DFT results

HfO2 (amorphous, bare surface), surface O atom (bonded to H and 2 Hf; 0.5 Å below the adsorbate-free surface's top heavy atom) beside reacted HBr (split into Br (on Hf) and H (on O)), coverage 0.84 per nm² by HSE06 ΔSCF on r2SCAN+rVV10 geometries (remark: its lab check passed, but had no case like this; one small patch, and a learned potential made the glass; other products may be lower) => BE(O 1s) relative to E_vac of the surface prior to adsorption (single-line experimental calibration) 537.17 eV, O 1s binding energy shift relative to the substrate peak 1.55 eV
(101) surface of α-cristobalite SiO2 with a single-silanol density of 4.9 nm⁻², surface O atom (bonded to H and Si, and to Ga of the adsorbate; level with the adsorbate-free surface's top heavy atom) beside the adsorbed product of the step O-Ga(NMe2)2* + H → O-Ga(NMe2)* + HNMe2 (earlier: Ga(NMe2)3 monomer binds at O-H and loses NMe2 as HNMe2), coverage 0.61 per nm² by HSE06 ΔSCF on r2SCAN+rVV10 geometries (remark: its lab check passed, but had no case like this; the product may have lower forms) => BE(O 1s) relative to E_vac of the surface prior to adsorption (single-line experimental calibration) 539.37 eV, O 1s binding energy shift relative to the substrate peak 1.41 eV